Calculated properties

Q: What does PBEsol on rescaled r2SCAN geometries give for a self-supporting film (orientation (110), thickness 1.12 nm) of Mo (space group #229) (5 monolayers)?
A: The N(E_F) is 0.733 states/(eV atom).

Q: What does RPBE on rescaled r2SCAN geometries give for a free-standing [111] NW (diameter 0.48 nm) of Cu (space group #225) (periodic cell containing 10 atoms) (remark: partly reconstructed from the ideal cut)?
A: The N(E_F) is 0.270 states/(eV atom).

Q: What does LDA on PBEsol geometries give for randomly placed B atoms on N sites in HfN (space group Fm-3m) (12.0 per 100 lattice sites, or 24% of the N sites)?
A: The N(E_F) is 0.26 states/(eV atom).

Task: estimate the PBEsol on rescaled r2SCAN geometries result for a self-supporting film (orientation (110), thickness 0.68 nm) of WSi2 (tungsten silicide) (space group #139) (slab of 3 atomic layers, ordered F adlayer (5.6 atoms/nm²) on the top surface).
Answer: electronic density of states D(E_F) per atom of the conducting material 0.864 states/(eV atom)

Q: What does r2SCAN on PBEsol geometries give for H randomly substituted for N in TaN (tantalum nitride) (space group #187) (24% of N sites, equivalent to 11.8 per 100 total lattice sites) (remark: many defects may have changed form on relaxing; not fully relaxed)?
A: The N(E_F) is 0.25 states/(eV atom).

Task: estimate the RPBE on rescaled r2SCAN geometries result for a self-supporting film (orientation (110), thickness 1.98 nm) of Cu-Al compound CuAl2 (space group #140) (19 atomic planes, both surfaces ending in Al 0.77 Å above the adjacent Cu plane as cut).
Answer: N(E_F) 0.383 states/(eV atom)

Q: What does PBEsol give for P randomly substituted for Si in NiSi2 (nickel silicide) (space group #225) (4% of Si sites, equivalent to 2.9 per 100 total lattice sites)?
A: The N(E_F) is 0.31 states/(eV atom).

Task: estimate the LDA on PBEsol geometries result for ZrN with an amorphous structure (amorphized by a melt-quench cycle) (remark: a learned potential made the glass).
Answer: electronic density of states at the Fermi energy 0.37 states/(eV atom) and energy above the Fm-3m crystal 0.551 eV/atom

Task: estimate the r2SCAN on PBEsol geometries result for S randomly substituted for Al in Ru-Al compound RuAl (space group #221) (24% of Al sites, equivalent to 11.8 per 100 total lattice sites).
Answer: N(E_F) 0.28 states/(eV atom)

Task: estimate the r2SCAN on PBEsol geometries result for amorphous NiAl (melt-quenched) (remark: a learned potential made the glass).
Answer: electronic density of states at the Fermi energy 0.42 states/(eV atom) and energy above the Pm-3m crystal 0.234 eV/atom

Q: What does LDA on PBEsol geometries give for atomic site-swapping disorder in Ni-Al compound Ni5Al3 (space group #65) (long-range atomic order 0.76, ordered limit 1, random limit 0) (remark: a cell changed shape, which a film might not allow)?
A: The N(E_F) is 0.53 states/(eV atom) and the energy per atom relative to the perfect crystal is 0.093 eV atom⁻¹.

Q: What does r²SCAN give for a self-supporting film (orientation (110), thickness 0.64 nm) of Ir-Al compound IrAl (space group #221) (slab of 3 atomic layers, ordered N adlayer (7.9 atoms/nm²) on the top surface) (remark: the adsorbed layer is unstable against desorbing as molecules)?
A: The electronic density of states D(E_F) per atom of the conducting material is 0.636 states/(eV atom).

Q: What does PBEsol on rescaled r2SCAN geometries give for a self-supporting film (orientation (110), thickness 1.81 nm) of MoSi2 (molybdenum silicide) (space group #139) (slab of 8 atomic layers, ordered H adlayer (5.6 atoms/nm²) on the top surface)?
A: The electronic density of states D(E_F) per atom of the conducting material is 0.217 states/(eV atom).

Q: What does r²SCAN give for a self-supporting film (orientation (010), thickness 0.67 nm) of NiSi (nickel silicide) (space group #62) (slab of 4 atomic layers, ordered O adlayer (3.5 atoms/nm²) on the top surface)?
A: The electronic density of states D(E_F) per atom of the conducting material is 0.312 states/(eV atom).

Task: estimate the RPBE on rescaled r2SCAN geometries result for a self-supporting film (orientation (110), thickness 1.77 nm) of Ir (space group #225) (13 monolayers).
Answer: N(E_F) 1.11 states/(eV atom)

Task: estimate the LDA on PBEsol geometries result for Ge randomly substituted for Si in CoSi2 (cobalt silicide) (space group #225) (9% of Si sites, equivalent to 5.8 per 100 total lattice sites).
Answer: N(E_F) 0.33 states/(eV atom)

Q: What does PBEsol on rescaled r2SCAN geometries give for a self-supporting film (orientation (111), thickness 3.07 nm) of Al-Sc compound Al3Sc (space group #221) (slab of 13 atomic layers, ordered N adlayer (3.5 atoms/nm²) on the top surface)?
A: The electronic density of states D(E_F) per atom of the conducting material is 0.330 states/(eV atom).

Task: estimate the PBEsol + non-self-consistent spin-orbit coupling on rescaled r2SCAN geometries result for a free-standing 1.28 nm thick (0001) film of WC (space group P-6m2) (9 atomic layers, both faces W-terminated).
Answer: N(E_F) 0.210 states/(eV atom)

Task: estimate the LDA on PBEsol geometries result for Si randomly substituted for Ru in RuSi (ruthenium silicide) (space group #221) (6% of Ru sites, equivalent to 2.8 per 100 total lattice sites).
Answer: N(E_F) 0.23 states/(eV atom)

Task: estimate the r2SCAN on PBEsol geometries result for Mo30Si45O25 with an amorphous structure (amorphized by a melt-quench cycle) (remark: its elements have begun to separate, so it may depend on the cell's size; a learned potential made the glass).
Answer: electronic density of states at the Fermi energy 0.31 states/(eV atom)

Task: estimate the PBEsol on rescaled r2SCAN geometries result for a free-standing [100] NW (diameter 0.78 nm) of TaP (tantalum phosphide) (space group #109) (10 atoms per unit cell, composition Ta5P5).
Answer: N(E_F) 0.300 states/(eV atom)

Q: What does PBEsol give for a free-standing [100] NW (diameter 0.86 nm) of Pt (space group #225) (periodic cell containing 15 atoms) (remark: another spin state competes)?
A: The N(E_F) is 1.77 states/(eV atom).

Q: What does PBEsol on rescaled r2SCAN geometries give for a free-standing 3.05 nm thick (10-10) film of Ru (space group P63/mmc) (26 atomic layers, both faces Ru-terminated and cut 0.78 Å above the next layer) (remark: functionals differ widely on its moments)?
A: The N(E_F) is 0.901 states/(eV atom).

Q: What does r2SCAN on PBEsol geometries give for Li lattice sites left vacant at random in Li-Al compound LiAl (space group #227) (12% of Li sites, equivalent to 6.2 per 100 total lattice sites)?
A: The N(E_F) is 0.13 states/(eV atom).